First-principles data

Zn2Cu3 [Immm] by GGA-PBE -> formation energy -0.1 eV/atom
ordered Sn0.25Ge0.75 [R3m] by PET-MAD-S 1.6 (machine-learned potential) -> formation energy 0.0 eV/atom
SnSSe [Cm] by r2SCAN+D3(BJ) -> formation energy -0.5 eV/atom
PtCoW2P2 [Pmn21] by GGA-PBE -> formation energy -0.2 eV/atom
Rh3Si2 [P-3m1] by GGA-PBEsol -> formation energy -0.9 eV/atom
ordered W0.5Mo0.5Te2 [Pmmn] by DFT-LDA (remark: doubtful: it includes the strain energy of another functional's geometry) -> formation energy -0.2 eV/atom
NbWGeSi3 [Pm] by r2SCAN+rVV10 (remark: doubtful: it includes the strain energy of another functional's geometry) -> formation energy -0.3 eV/atom
BiSbSe3 [R3m] by PBE+D3 (remark: doubtful: it includes the strain energy of another functional's geometry) -> formation energy -0.3 eV/atom
ordered Co2Hf0.5Zr0.5Si2 [Cmmm] by MACE-MPA-0 (machine-learned potential) -> formation energy -0.8 eV/atom
AgLi3Cl3Br [I4mm] by GGA-PBEsol (remark: doubtful: it includes the strain energy of another functional's geometry) -> formation energy -1.5 eV/atom
Mg3SeTe2 [C2/m] by LAK (remark: doubtful: it includes the strain energy of another functional's geometry) -> formation energy -0.9 eV/atom
Cu3Ni2 [Immm] by MACE-MPA-0 (machine-learned potential) -> formation energy 0.0 eV/atom
wurtzite CdS [P63mc] by MACE-MPA-0 (machine-learned potential) -> formation energy -0.7 eV/atom [lab value: formation enthalpy = -161.9 kJ/mol (hexagonal)]
BiSbMnFeO6 [R3] by GGA-PBEsol -> formation energy -1.4 eV/atom
AlTlSSe [R3m] by GGA-PBEsol -> formation energy -0.7 eV/atom
RuCuAl4 [I422] by PET-OMAD-S (machine-learned potential) -> formation energy -0.3 eV/atom
GaRu2P [P21] by PET-MAD-S 1.6 (machine-learned potential) -> formation energy -0.5 eV/atom
Nb6CN2 [P-31m] by WC (remark: doubtful: it includes the strain energy of another functional's geometry) -> formation energy -0.9 eV/atom
Hf2Pb4Sb2O13 [Imm2] by GGA-PBE (remark: doubtful: it includes the strain energy of another functional's geometry) -> formation energy -1.9 eV/atom
CuAgSrSi [R3m] by DFT-LDA -> formation energy -0.3 eV/atom
NbLiS3 [R3c] by GGA-PBEsol (remark: doubtful: it includes the strain energy of another functional's geometry) -> formation energy -1.0 eV/atom
B19 IrW [Pmma] by PET-OMAD-S (machine-learned potential) -> formation energy -0.3 eV/atom
Si3HfO8 [Pmmm] by revTPSS (remark: doubtful: it includes the strain energy of another functional's geometry) -> formation energy -2.7 eV/atom
ordered Cd0.25Zn0.75S0.75Te0.125Se0.125 [Pm] by GGA-PBEsol -> formation energy -0.7 eV/atom